{"compound": "Sc6MgPt5", "space_group": "Immm, no. 71", "method": "r2SCAN", "interband ε2 at 0.5 eV": 109, "interband ε2 at 0.75 eV": 66, "interband ε2 at 1 eV": 33, "interband ε2 at 1.25 eV": 20, "interband ε2 at 1.5 eV": 11, "interband ε2 at 2 eV": 8.2}
{"compound": "MgAu4Zn2Ga", "space_group": "R-3m, no. 166", "method": "r2SCAN", "interband ε2 at 0.5 eV": 60, "interband ε2 at 0.75 eV": 43, "interband ε2 at 1 eV": 35, "interband ε2 at 1.25 eV": 32, "interband ε2 at 1.5 eV": 29, "interband ε2 at 2 eV": 21}
{"compound": "Y4MgPdZn2", "space_group": "R-3m, no. 166", "method": "r2SCAN", "interband ε2 at 0.5 eV": 79, "interband ε2 at 0.75 eV": 43, "interband ε2 at 1 eV": 26, "interband ε2 at 1.25 eV": 19, "interband ε2 at 1.5 eV": 15, "interband ε2 at 2 eV": 15}
{"compound": "La2RhSi3", "space_group": "P6/mmm", "method": "r2SCAN", "interband ε2 at 0.5 eV": 35, "interband ε2 at 0.75 eV": 25, "interband ε2 at 1 eV": 21, "interband ε2 at 1.25 eV": 16, "interband ε2 at 1.5 eV": 19, "interband ε2 at 2 eV": 18}
{"compound": "Ba2Pd6PtSi", "space_group": "C2/m, no. 12", "method": "r2SCAN", "interband ε2 at 3 eV": 12, "interband ε2 at 5 eV": 4.8}
{"compound": "Ba3Mg4Sn4", "space_group": "Immm, no. 71", "method": "r2SCAN", "interband ε2 at 3 eV": 16, "interband ε2 at 5 eV": 4.9}
{"compound": "Ba2Zn4In3Ge", "space_group": "P-4m2, no. 115", "method": "r2SCAN", "interband ε2 at 0.5 eV": 79, "interband ε2 at 0.75 eV": 36, "interband ε2 at 1 eV": 24, "interband ε2 at 1.25 eV": 22, "interband ε2 at 1.5 eV": 18, "interband ε2 at 2 eV": 17}
{"compound": "VPdAu", "space_group": "I4mm, no. 107", "method": "r2SCAN", "interband ε2 at 0.5 eV": 116, "interband ε2 at 0.75 eV": 61, "interband ε2 at 1 eV": 46, "interband ε2 at 1.25 eV": 41, "interband ε2 at 1.5 eV": 29, "interband ε2 at 2 eV": 19}
{"compound": "Mo4Zn5", "space_group": "I4/mmm, no. 139", "method": "r2SCAN", "interband ε2 at 0.5 eV": 44, "interband ε2 at 0.75 eV": 36, "interband ε2 at 1 eV": 34, "interband ε2 at 1.25 eV": 32, "interband ε2 at 1.5 eV": 32, "interband ε2 at 2 eV": 23}
{"compound": "Sc4Co3Al16", "space_group": "P4/mmm, no. 123", "method": "r2SCAN", "interband ε2 at 0.5 eV": 41, "interband ε2 at 0.75 eV": 39, "interband ε2 at 1 eV": 40, "interband ε2 at 1.25 eV": 31, "interband ε2 at 1.5 eV": 28, "interband ε2 at 2 eV": 25}
{"compound": "Y2IrGa3", "space_group": "Cm, no. 8", "method": "r2SCAN", "interband ε2 at 0.5 eV": 47, "interband ε2 at 0.75 eV": 35, "interband ε2 at 1 eV": 35, "interband ε2 at 1.25 eV": 32, "interband ε2 at 1.5 eV": 22, "interband ε2 at 2 eV": 18}
{"compound": "ZrIr3", "space_group": "P63/mmc", "method": "r2SCAN", "interband ε2 at 3 eV": 24, "interband ε2 at 5 eV": 14}